Formula  Symmetry  Case  Functional  Result
Co2Rh  I4/mmm  (110) surface  DFT-r2SCAN  surface formation energy 2.34 J/m²
SrCa(SO4)2  P-1  (010) surface  DFT-r2SCAN  ionization potential 7.67 eV
triclinic ScTi₉N₉  No. 2  -  DFT-r2SCAN  theoretical density 5.19 g/cm³; E_compound − E_competing phases 18 meV/atom; cohesive energy Ec 6.60 eV/atom; density of states at the Fermi level 0.40 per eV per atom
AlB2-type NbB2  P6/mmm  -  DFT-r2SCAN  magnetic moment 0.00 μB per atom